PBE+D3(BJ) gives an atomically thin sheet of CaI₈Pb₃ (+0.75% in-plane biaxial strain) an ionisation energy of 6.5 eV. PBEsol predicts that an atomically thin sheet of Ga₄In₂S₃Se₃ (uniaxial ε = +1.5% along the shortest lattice translation) (remark: doubtful) has an ionisation energy of 6.0 eV. r²SCAN+rVV10 gives an atomically thin sheet of In₂S₃ (indium sulfide) an ionisation energy of 7.3 eV. HSE03 predicts that an atomically thin sheet of SSeW (+1% in-plane biaxial strain) (remark: doubtful) has an ionisation energy of 5.4 eV. PBE predicts that a sheet of Ge2PBr (+1.2% biaxial strain in its plane) has an ionisation energy of 5.5 eV. r²SCAN+rVV10 gives an atomically thin sheet of SeTeV (uniaxial ε = +2% along the shortest lattice translation) an ionisation energy of 5.6 eV. AM05 gives an atomically thin sheet of Bi₂MnS₄ (+1% in-plane biaxial strain) an ionisation energy of 5.5 eV. PBE predicts that an atomically thin sheet of Cl₂InTe₂Y (remark: doubtful) has an ionisation energy of 5.8 eV. optB86b-vdW predicts that an atomically thin sheet of Al₂As₃Bi₂Cl₃ (remark: doubtful) has an ionisation energy of 5.4 eV. PBEsol gives a sheet of AlN (+1.6% uniaxial strain along a shortest lattice vector) an ionisation energy of 5.4 eV. HSEsol gives an atomically thin sheet of Ge₂SSe₃Sn₂ (-0.5% in-plane biaxial strain) (remark: doubtful) an ionisation energy of 4.4 eV. PBEsol gives a sheet of InScS3 (on the lattice of BiScS3) an ionisation energy of 6.9 eV. PBEsol predicts that an atomically thin sheet of BiSbTe₃ has an ionisation energy of 5.2 eV. PBE gives an atomically thin sheet of Bi₂NiS₂Te₂ (remark: doubtful) an ionisation energy of 4.6 eV. PBEsol+D3(BJ) predicts that an atomically thin sheet of As₂Te₃ (arsenic telluride) (uniaxial ε = +0.75% along the shortest lattice translation) has an ionisation energy of 4.8 eV. PBE0@PBE predicts that an atomically thin sheet of SSb₄Se₃Te₂ has an ionisation energy of 5.7 eV. r²SCAN+D3(BJ)-ATM gives an atomically thin sheet of GaSe (gallium selenide) (uniaxially strained in-plane by +1.5%, normal to a shortest lattice vector) an ionisation energy of 6.0 eV. revTPSS predicts that an atomically thin sheet of SbScSeTe₂ (+1.2% in-plane biaxial strain) (remark: doubtful) has an ionisation energy of 5.8 eV. PBE predicts that an atomically thin sheet of CrGeTe₃ (+4% in-plane biaxial strain) has an ionisation energy of 5.4 eV. r2SCAN predicts that an atomically thin sheet of BN (boron nitride) (-1% in-plane biaxial strain) has an ionisation energy of 6.0 eV. PBE gives a sheet of Sn2SSe3 (remark: doubtful) an ionisation energy of 6.3 eV. PBE gives an atomically thin sheet of BiGeInTe₄ (remark: doubtful) an ionisation energy of 5.2 eV. LDA predicts that an atomically thin sheet of S₂Se₂SiSn (+6% in-plane biaxial strain) (remark: doubtful) has an ionisation energy of 6.8 eV. PBE predicts that an atomically thin sheet of H₂Mg₂O₃ (+3% in-plane biaxial strain) has an ionisation energy of 3.9 eV. HSE06@PBE predicts that a sheet of SnGeSSe (-1% uniaxial strain along a shortest lattice vector) has an ionisation energy of 4.7 eV. HSE06 gives an atomically thin sheet of PbO (lead(II) oxide) an ionisation energy of 5.1 eV. revPBE predicts that an atomically thin sheet of PtTe₂ (platinum ditelluride) (+1% in-plane biaxial strain) has an ionisation energy of 4.8 eV. PBE predicts that an atomically thin sheet of MoSe₂ (molybdenum diselenide) has an ionisation energy of 5.3 eV. optB88-vdW gives an atomically thin sheet of Bi₂GeTe₄ (remark: doubtful) an ionisation energy of 5.6 eV. LAK gives an atomically thin sheet of O₃Sc₄Se₃ an ionisation energy of 5.8 eV. PBEsol gives an atomically thin sheet of PdPtS₂Se₂ (uniaxial ε = +1.5% along the shortest lattice translation) an ionisation energy of 5.3 eV. PBE gives a sheet of SnGeSe2 (+2% uniaxial strain along a shortest lattice vector) (remark: doubtful) an ionisation energy of 4.8 eV.